HfZr2S2Te2Se2 (Cm) was studied in MACE-MPA-0 (machine-learned potential) (remark: doubtful: it includes the strain energy of another functional's geometry), where its excess enthalpy over a mechanical mixture of Cm HfZr₂S₂Se₄ and Cm HfZr₂S₂Te₄ equals 0.744 meV per atom.